Computed values

orthorhombic Cu$_{2}$GaY$_{2}$ (space group Cmmm, #65) / PET-OMat-S (machine-learned potential) / formation enthalpy: -0.42 eV/atom
orthorhombic AuCaGa (100) surface (space group Imm2, #44), 4.5 Å film / PBEsol / electron work function: 3.51 eV
Mg$_{2}$SiZn, (010)-oriented slab, about 8 Å thick (on the ordered crystal's own axes), with Cd for the outermost Mg / r2SCAN / density of electronic states g(E) within roughly 0.2 eV on either side of the Fermi level: 0.408 states/eV per atom
rhombohedral Bi$_{2}$GeTe$_{4}$ (space group R$\bar{3}$m, #166), $\mathrm{Hg_{Bi}}$, 12.5% Hg / HSE06 / theoretical largest E$_{g}$ near the Fermi energy: 1.076 eV / theoretical occupied-unoccupied gap: 0.000 eV; vs expt.: undoped Bi2GeTe4 (R-3m): band gap = 0.18 eV